According to DFT-r2SCAN, the (010) surface of Sr2Ag2In (C2/c) (6.1 Å film) has a work function of 2.8 eV. According to r²SCAN+SOC, the (100) CSnTi3 surface (P4/mbm) (8.9 Å thick film) has a work function of 2.9 eV. According to TASK, the (001) Ag4Zn3Zr2 surface (Fmmm) (13.4 Å thick film) has a work function of 4.1 eV. According to MS-B86bl, the (100) C2UW surface (Pnma) (11.2 Å thick film) has a work function of 3.6 eV.